Calculated properties

formula, symmetry, system, theory, remark, A_iso(⁵³Cr) [MHz], chromium-53 anisotropic hyperfine coupling T (A∥ = a_iso + 2T) [MHz]
diamond cubic elemental silicon, #227, "complex formed by the chromium interstitial and a substitutional gold impurity, charge +1, spin 1, about C3v symmetry, nucleus: Cr with 9 Si at 2.49 to 2.77 Å and 1 Au at 2.59 Å, part of the defect and with the most spin", PBEsol on HSE06 geometries, "transition-metal guests' couplings missed their lab check; may be spin-contaminated; the orbital term is left out, and may be large", 27.4, 4.99